Calculated properties

* CuZnO2 [P3m1]: PBE enthalpy of formation -0.91 eV per atom
* molybdenum(IV) oxide [Fm-3m]: PBEsol enthalpy of formation -1.78 eV per atom; vs expt.: MoO2 (P21/c): formation enthalpy -2.034 eV/atom (298 K)